Calculated properties

tetragonal Al3Mo2 (space group I4/mmm); DFT-PBEsol; shear modulus (Hill average): 64.63 GPa; Young's modulus (Hill average): 170.0 GPa; elastic constant C11: 182.4 GPa; elastic constant C12: 150.6 GPa; elastic constant C13: 113.6 GPa; elastic constant C33: 263.5 GPa